{"formula": "ordered Sc0.5In0.5N", "sg": "P3m1", "case": "-3% (0001) biaxial strain, out-of-plane dimension fixed", "xc": "DFT-r2SCAN", "energy relative to the unstrained cell [meV/atom]": 31.89, "mean in-plane stress, positive in tension [GPa]": -12.13}